Computed values

elementary step MoBr4* → MoBr3* + Br* on N-covered Mo(110) with 8.0 preadsorbed N atoms per nm², slab cell with a surface area of 1.12 nm² / RPBE//rev-vdW-DF2 (remark: the layer rearranges into a higher form than its reference, and a lower one may exist; an adsorbed state may be short-lived; it may split as it lands; the saddle has no imaginary mode on a rigid slab) / activation barrier from the adsorbed reactant 0.44 eV